ZrSi2 (zirconium disilicide) in Cmcm, #63, P trapped at a vacancy of Zr, 2 Si and 5 Zr around P, after a single Si atom has migrated from its regular site to one normally occupied by Zr | PBEsol on rescaled r²SCAN geometries (remark: not checked against measurements) | Eb of interstitial P to the vacancy (no ZPE, Eb > 0 for attraction): 2.58 eV | zero-point-corrected vacancy binding energy E_bind of interstitial P (ZPE from r2SCAN, positive when binding is favorable): 2.57 eV